First-principles data

tetragonal BeMn4SiB4PoO12 [I-4] was studied in r2SCAN+U, where its V/N equals 12 Å3/atom. Within r²SCAN, hexagonal ZnWN2 [P63mc] is found to have a shear elastic modulus of 133 GPa and a Young's modulus of 343 GPa. AlPO4 [Pnma] was studied in r²SCAN, where its shear elastic modulus equals 92 GPa and its Young's modulus equals 225 GPa. Experimentally, AlPO4 (α-quartz type, P3121) has a shear modulus of 33.02 GPa (298 K, Hill average from single-crystal constants, ultrasonic pulse). monoclinic Li3Y2InF12 [P2/c] was studied in HSE, where its calculated bandgap equals 6.9 eV.